| compound | space group | method | remark | result |
|---|---|---|---|---|
| Ga4Al3P2As5 | R3m | HSE | doubtful: it includes the strain energy of another functional's geometry | E_form -0.56 eV/atom |
| Ba5 La2 Sr1 Zn8 | I4/mmm, tetragonal | r²SCAN | - | calculated density 5.237 g cm⁻³; mean nearest-neighbor separation 3.353 Å; lattice constant a 5.603 Å; unit-cell parameter c 31.82 Å; average first-shell bond length around the Zn site 3.582 Å |